Calculated properties

With HSEsol, we obtain for the (100) face of magnesium telluride (MgTe) [P42/mnm, No. 136] (11.6-Å-thick slab) (remark: doubtful: it includes the strain energy of another functional's geometry) a surface energy γ of 0.2 J/m².